Computed values

With transition-state theory on r2SCAN+rVV10, we obtain for the reaction Co(C5H5)* + H2 → CoH* + CpH on amorphous Si3N4 with 4.3 NH2 and 4.3 NH per nm², carrying the product of N-H* + CoCp2 → N-Co(C5H5)* + CpH (1.16 nm² cell, gas at 10 Pa) (remark: not checked against measurements; its edge-sharing tetrahedra may be unusually reactive; one patch of a glass that a learned potential made; the precursor's own reaction is doubtful; the reference surface relaxed to a lower form; the slab has a lower form) a log10 of the reverse rate constant in s⁻¹ (250 °C) of 12.9, a Arrhenius activation energy of desorption of the gaseous product (250 °C) of 1.05 eV, a log10 of the prefactor of desorption of the gaseous product in s⁻¹ (250 °C) of 17.3, a log10 of the rate constant of desorption of the gaseous product in s⁻¹ (250 °C) of 7.1 and a log10 of the reaction probability per collision (250 °C) of -12.0.
Calculations on HfCl4 adsorbed on a full inhibitor layer of phenylphosphonic acid (bound by PhPO3H2 + OH* → PC6H5O3* + H* + H2O; 3.3 per nm²) on amorphous HfO2 with 6.7×10¹⁴ OH/cm² (1.19 nm² cell) with transition-state theory on r2SCAN+rVV10 (remark: not checked against measurements; it binds more strongly between the inhibitors; one patch of a glass that a learned potential made; rates may be too high at low temperature; with estimated vibrations) yield a Arrhenius activation energy of molecular desorption (250 °C) of 1.08 eV, a log10 of the prefactor of molecular desorption in s⁻¹ (250 °C) of 18.8, a log10 of the rate constant of molecular desorption in s⁻¹ (150 °C) of 5.8, a log10 of the rate constant of molecular desorption in s⁻¹ (250 °C) of 8.3 and a log10 of the rate constant of molecular desorption in s⁻¹ (350 °C) of 10.0.
With r2SCAN+rVV10, we obtain for the reaction MoO2(acac)2 → C10H13MoO6* + H* (by C-H scission; MoO2(acac)2 = bis(acetylacetonato)dioxomolybdenum) at a full inhibitor layer of acetic acid (bound by AcOH → C2H3O2* + ½ H2; 7.4 per nm²), less one molecule per cell, on bare (110) face of tungsten (1.48 nm² cell) (remark: not checked against measurements) a transition-state energy (relative to the separated reactants) of 0.78 eV, an activation barrier (from the adsorbed state) of 1.57 eV and a shift of the transition-state energy by the inhibitor (inhibited less uninhibited surface, each at its best site) of 7.09 eV.
Calculations on the reaction Hf(NMe2)4 → C8H23HfN4* + H* (by C-H scission, on the surface's metal atoms; Hf(NMe2)4 = tetrakis(dimethylamido)hafnium) at a full inhibitor layer of aniline (bound by aniline → C6H6N* + ½ H2; 3.9 per nm²) on molybdenum (110) surface with an ordered (2×1) oxygen adlayer in three-fold hollows at half-monolayer coverage (1.82 nm² cell) with rev-vdW-DF2//r2SCAN+rVV10 (remark: not checked against measurements; a product has no bond to the surface, and might desorb; the inhibitors move aside, over an unknown barrier) yield a reaction energy (from the separated reactants to the adsorbed products) of 0.44 eV.
Calculations on the reaction HfCl4 → HfCl3* + Cl* at a full inhibitor layer of ethanol (bound by EtOH → C2H5O* + ½ H2; 6.7 per nm²) on bare TiN(100) (1.78 nm² cell, gas at 10 Pa) with transition-state theory on r2SCAN+rVV10 (remark: not checked against measurements; from a constrained structure, not a true saddle; the top is only an upper limit; the top may be a constrained point on the way into the layer; with estimated vibrations) yield a log10 of the prefactor of the reaction from the adsorbed state in s⁻¹ (250 °C) of 11.6, a log10 of the rate constant of the reaction from the adsorbed state in s⁻¹ (250 °C) of 2.7, a log10 of the reverse rate constant in s⁻¹ (250 °C) of -3.4 and a log10 of the reaction probability per collision (250 °C) of -11.2.
With transition-state theory on optB88-vdW//r2SCAN+rVV10, we obtain for HfCl4 adsorbed on a full inhibitor layer of (dimethylamino)trimethylsilane (bound by SiMe3(NMe2) + H* → SiC3H9* + C2H7N; 2.8 per nm²) on OH-covered wurtzite CoO(0001) (5.7 bridging OH/nm²) as a model for the native oxide on Co (1.40 nm² cell) (remark: not checked against measurements; this method nearly closes the oxide's gap; with estimated vibrations) a log10 of the rate constant of molecular desorption in s⁻¹ (150 °C) of 12.5.
Calculations on the reaction Mo(CO)6 → Mo(CO)5* + CO at a full inhibitor layer of trimethoxy(phenyl)silane (bound by SiPh(OMe)3 + H* → SiC8H11O2* + CH4O; 1.8 per nm²), less one molecule per cell, on amorphous Al2O3 with 7.2×10¹⁴ OH/cm² (1.11 nm² cell, gas at 10 Pa) with transition-state theory on r2SCAN+rVV10 (remark: not checked against measurements; one patch of a glass that a learned potential made; the slab has a lower form; with estimated vibrations) yield a log10 of the net rate per site in s⁻¹, ignoring competing reactions (150 °C) of -5.4, a log10 of the net rate per site in s⁻¹, ignoring competing reactions (250 °C) of -4.4 and a log10 of the net rate per site in s⁻¹, ignoring competing reactions (350 °C) of -3.8.
With rev-vdW-DF2//r2SCAN+rVV10, we obtain for trihydrido(trimethylamine)aluminium adsorbed on a full inhibitor layer of butanethiol (bound by BuSH → C4H9S* + ½ H2; 6.1 per nm²), less one molecule per cell, on bare (111) face of copper (1.48 nm² cell) (remark: not checked against measurements; it binds more strongly between the inhibitors) a molecular adsorption energy (negative if bound) of -0.35 eV.
With transition-state theory on rev-vdW-DF2//r2SCAN+rVV10, we obtain for the reaction HfI4 → HfI4* (between the inhibitors) at a full inhibitor layer of 3-hexyne (bound by hexyne → C6H9* + ½ H2; 3.2 per nm²), less one molecule per cell, on bare (0001) face of ruthenium (1.57 nm² cell, gas at 10 Pa) (remark: not checked against measurements; from a constrained structure, not a true saddle; the inhibitors move aside, over an unknown barrier; the top may be a constrained point on the way into the layer; with estimated vibrations) a log10 of the net rate per site in s⁻¹, ignoring competing reactions (350 °C) of -2.0.
With transition-state theory on ωB97M-V//r2SCAN+rVV10, we obtain for HfCl4 adsorbed on a full inhibitor layer of benzoic acid (bound by PhCOOH + OH* → C7H5O2* + H2O; 3.4 per nm²), less one molecule per cell, on amorphous SiO2 with 4.1×10¹⁴ OH/cm² (1.45 nm² cell, gas at 10 Pa) (remark: not checked against measurements; one patch of a glass that a learned potential made; the slab has a lower form; with estimated vibrations) a log10 of the equilibrium fractional coverage by the intact molecule, ignoring reactions (250 °C) of 0.0.
Calculations on the reaction O-H* + HfCl4 → O-HfCl3* + HCl at a full inhibitor layer of butanethiol (bound by BuSH + OH* → C4H9S* + H2O; 5.8 per nm²) on hydroxyl-covered hexagonal La2O3(0001) (OH coverage 10.0 nm⁻²) (1.20 nm² cell) with rev-vdW-DF2//r2SCAN+rVV10 (remark: not checked against measurements; other bonds change too; the slab has a lower form; the surface has many forms, and lower ones may exist) yield a reaction energy (from the separated reactants to the separated products) of 1.44 eV.
With r2SCAN+rVV10, we obtain for the reaction [C4H9S]* + MoCl5 → Cl* + [C4H9S]MoCl4 at a full inhibitor layer of butanethiol (bound by BuSH → C4H9S* + ½ H2; 6.5 per nm²), less one molecule per cell, on bare NiAl(110) slab (0.92 nm² cell) (remark: not checked against measurements; the reference layer relaxed to a lower form) a reaction energy (from the separated reactants to the separated products) of -0.38 eV.
Calculations on the reaction MoO2Cl2 → MoO2Cl* + Cl* at a full inhibitor layer of pyridine (bound by pyridine → C5H4N* + ½ H2; 5.2 per nm²) on clean distorted cubic-phase TaN(100) (1.54 nm² cell) with r2SCAN+rVV10 (remark: the ideal slab's distortion is peculiar to this cell; the reference layer relaxed to a lower form) yield a reacting Mo-Cl distance at the transition state of 2.66 Å and a reacting Cl-Ta distance at the transition state of 2.64 Å.
With HSE06-D3(BJ)//r2SCAN+rVV10, we obtain for the reaction Ge-H* + MoO2Cl2 → Ge-(MoO2Cl2·H)* on Si0.5Ge0.5(100)-2×1 surface with one hydrogen atom bonded to each end of every dimer (1.22 nm² cell) (remark: not checked against measurements; one random arrangement of the alloy) a reaction energy (from the separated reactants to the adsorbed products) of -0.40 eV.
With transition-state theory on r2SCAN+rVV10, we obtain for HfCl4 adsorbed on a full inhibitor layer of ethanol (bound by EtOH + OH* → C2H5O* + H2O; 3.4 per nm²) on a-MoO3 with 4.1 OH/nm² (Mo native oxide model) (1.46 nm² cell, gas at 10 Pa) (remark: not checked against measurements; one patch of a glass that a learned potential made; with estimated vibrations) a log10 of the equilibrium fractional coverage by the intact molecule, ignoring reactions (250 °C) of 0.0.